DFT results

r²SCAN on r²SCAN+rVV10 geometries gives reacted AlHMe2 (split into CH3Al (on O), H (on Al) and CH3 (on Al)) on pristine α-Al$_2$O$_3$(0001) (surface concentration Γ = 0.73 nm⁻²) (remark: other products may be lower) an adsorbate-induced vacuum level shift relative to the adsorbate-free surface of 0.81 eV.
r²SCAN on r²SCAN+rVV10 geometries predicts that the adsorbed product of the step O-H* + Hf(NEt2)4 → O-Hf(NEt2)3* + HNEt2 on SiO$_2$(101) (α-cristobalite, single SiOH: 4.9 nm⁻²) (surface concentration Γ = 0.61 nm⁻²) (remark: the product may have lower forms) has an adsorbate-induced vacuum level shift relative to the adsorbate-free surface of -0.45 eV.
r²SCAN on r²SCAN+rVV10 geometries predicts that reacted HCOOH (turned into CH3O2 (with H from the slab, on Si)) on silicon (100) surface in the 2×1 reconstruction with one hydrogen atom bonded to each dimer atom (surface concentration Γ = 0.85 nm⁻²) (remark: other products may be lower) has an adsorbate-induced vacuum level shift relative to the adsorbate-free surface of -0.21 eV.
r²SCAN on r²SCAN+rVV10 geometries gives reacted HI (split into I (on Hf) and H (on O)) on amorphous HfO$_2$ with 6.7 OH groups/nm² (surface concentration Γ = 0.84 nm⁻²) (remark: one small patch, and a learned potential made the glass; other products may be lower) an adsorbate-induced vacuum level shift relative to the adsorbate-free surface of 0.64 eV.